Simulation summary

Q: What does PBEsol ΔSCF on r2SCAN+rVV10 geometries give for a surface Pt atom (bonded to 9 Pt, and to C of the adsorbate; 1.1 Å below the adsorbate-free surface's top heavy atom) beside the adsorbed product of the step Ru(dmbd)(CO)3 → Ru(dmbd)(CO)2* + CO* (dmbd = 2,3-dimethylbutadiene) on (2×2)-O_fcc/Pt(111) at θ_O = 0.25 (at a coverage of 0.94/nm²) (remark: its lab check passed, but had no case like this; the program warned about the relaxation's electronic state; the product may have lower forms)?
A: The core-level Pt 4f7/2 binding energy (from the Fermi level, calibrated to one measured line) is 72.17 eV and the core-level Pt 4f7/2 binding-energy shift (relative to the substrate's own line) is 1.11 eV.